[r²SCAN] RbAlF4 (space group Pmmn), 300 K: lattice heat conductivity = 3.0 W/m·K, isotope-pure lattice thermal conductivity (LTC) = 3.0 W/m·K, phonon thermal conductivity for a grain size of 100 nm = 2.9 W/m·K, thermal diffusivity due to phonons = 1.2 mm²/s, volumetric heat capacity at constant volume = 2.47 MJ/(m³ K), mode-heat-capacity-weighted average anharmonic linewidth as a percentage of frequency = 4.0
[r²SCAN] KNaZnP2O7 (space group P21/c), 300 K: lattice heat conductivity = 0.91 W/m·K, isotope-pure lattice thermal conductivity (LTC) = 0.91 W/m·K, phonon thermal conductivity for a grain size of 100 nm = 0.85 W/m·K, thermal diffusivity due to phonons = 0.44 mm²/s, volumetric heat capacity at constant volume = 2.04 MJ/(m³ K), mode-heat-capacity-weighted average anharmonic linewidth as a percentage of frequency = 5.1
[r²SCAN] NiCN2 (space group P63/mmc), 600 K: lattice heat conductivity = 7.7 W/m·K, isotope-pure lattice thermal conductivity (LTC) = 7.8 W/m·K, phonon thermal conductivity for a grain size of 100 nm = 6.2 W/m·K, thermal diffusivity due to phonons = 2.2 mm²/s, volumetric heat capacity at constant volume = 3.52 MJ/(m³ K), mode-heat-capacity-weighted average anharmonic linewidth as a percentage of frequency = 5.7
[r²SCAN] Ba3Si2B6O16 (space group P-1), 600 K: lattice heat conductivity = 2.1 W/m·K, isotope-pure lattice thermal conductivity (LTC) = 2.2 W/m·K, phonon thermal conductivity for a grain size of 100 nm = 2.0 W/m·K, thermal diffusivity due to phonons = 0.72 mm²/s, volumetric heat capacity at constant volume = 2.99 MJ/(m³ K), mode-heat-capacity-weighted average anharmonic linewidth as a percentage of frequency = 3.4
[r2SCAN+U] MnVP2O7 (space group C2), 300 K: a-axis phonon thermal conductivity κph = 2.3 W/m·K, κL,b = 2.8 W/m·K, LTC along the c-axis = 2.8 W/m·K
[r²SCAN] Sr3ErRhO6 (space group R-3c), at 600 K: a-axis phonon thermal conductivity κph = 2.3 W/m·K, κL,b = 2.3 W/m·K, LTC along the c-axis = 4.0 W/m·K
[r²SCAN] SrRhRuO6 (space group P312), at 300 K: lattice heat conductivity = 5.6 W/m·K, isotope-pure lattice thermal conductivity (LTC) = 5.6 W/m·K, phonon thermal conductivity for a grain size of 100 nm = 4.3 W/m·K, thermal diffusivity due to phonons = 2.4 mm²/s, volumetric heat capacity at constant volume = 2.32 MJ/(m³ K), mode-heat-capacity-weighted average anharmonic linewidth as a percentage of frequency = 1.8
[r²SCAN] NaGaGe2O6 (space group C2/c), at 600 K: lattice heat conductivity = 2.1 W/m·K, isotope-pure lattice thermal conductivity (LTC) = 2.1 W/m·K, phonon thermal conductivity for a grain size of 100 nm = 1.9 W/m·K, thermal diffusivity due to phonons = 0.64 mm²/s, volumetric heat capacity at constant volume = 3.31 MJ/(m³ K), mode-heat-capacity-weighted average anharmonic linewidth as a percentage of frequency = 6.6
[r2SCAN+U] Sr3Fe2(SeO3)6 (space group R-3c), 300 K: lattice heat conductivity = 2.3 W/m·K, isotope-pure lattice thermal conductivity (LTC) = 2.3 W/m·K, phonon thermal conductivity for a grain size of 100 nm = 1.6 W/m·K, thermal diffusivity due to phonons = 1.1 mm²/s, volumetric heat capacity at constant volume = 2.10 MJ/(m³ K), mode-heat-capacity-weighted average anharmonic linewidth as a percentage of frequency = 2.2
[r²SCAN] M'-DyTaO4, 300 K: a-axis phonon thermal conductivity κph = 8.0 W/m·K, κL,b = 5.1 W/m·K, LTC along the c-axis = 8.0 W/m·K
[r²SCAN] BiInO4 (space group P2/c), at 300 K: a-axis phonon thermal conductivity κph = 12 W/m·K, κL,b = 9.2 W/m·K, LTC along the c-axis = 13 W/m·K
[r²SCAN] K3NpO4(OH)2·2H2O (space group P21/c), 300 K: a-axis phonon thermal conductivity κph = 1.0 W/m·K, κL,b = 0.96 W/m·K, LTC along the c-axis = 1.1 W/m·K